Computed values

At the CCSD(T)//ωB97X-D3(BJ) level, the gas-phase dissociative electron attachment e⁻ + AsMe2(SiMe3) → AsMe(SiMe3)⁻ + CH3 (remark: not checked against measurements) shows a thermochemical threshold at 0 K of 1.30 eV.
According to CCSD(T)//ωB97X-D3(BJ), the gas-phase dissociative ionization e⁻ + TiCl4(NCMe) → TiCl3(NCMe) + Cl⁺ + 2 e⁻ (NCMe: acetonitrile) (remark: not checked against measurements; a large triples correction) has a thermochemical threshold at 0 K of 16.13 eV.
According to PBE0-D3(BJ)//ωB97X-D3(BJ), the gas-phase ion-pair formation e⁻ + CoCp(CO)(thf) → CoCp(CO)⁻ + THF⁺ + e⁻ (thf: tetrahydrofuran) (remark: not checked against measurements; a ground state's spin is unsure) has a thermochemical threshold at 0 K of 8.68 eV.
At the PBE0-D3(BJ)//ωB97X-D3(BJ) level, the gas-phase dissociative electron attachment e⁻ + Cu(acac)(thf) → Cu(acac)⁻ + THF (acac: acetylacetonato, thf: tetrahydrofuran) (remark: not checked against measurements) shows a thermochemical threshold at 0 K of 0.45 eV.